[OFR2] BaMoO₆W (P312, No. 149) (remark: doubtful: it includes the strain energy of another functional's geometry): energy of mixing from BaW2O6 and BaMo2O6 in the C2/m structure = 57.02 meV/atom